{"formula": "subsurface interstitial B under the Si-terminated C49-TiSi2(021) surface", "case": "axes a < c < b, 1.2 B atoms/nm², most stable site up to 2.37 Å deep", "xc": "rev-vdW-DF2", "remark": "the real surface would probably be partly covered by its own adatoms; metastable, as a structure with a displaced host atom lies lower", "vibrational frequency of B in the fixed host (lowest of three modes) [cm⁻¹]": 495, "vibrational frequency of B in the fixed host (middle of three modes) [cm⁻¹]": 663, "vibrational frequency of B in the fixed host (highest of three modes) [cm⁻¹]": 774}
{"formula": "transition state for B penetration into the Cu(110) surface", "case": "1.8 B atoms/nm², between its most stable site up to 2.15 Å deep and that 2.15 to 4.3 Å deep", "xc": "rev-vdW-DF2", "vibrational frequency of B in the fixed host (lower of two modes across the path) [cm⁻¹]": 389, "vibrational frequency of B in the fixed host (higher of two modes across the path) [cm⁻¹]": 669}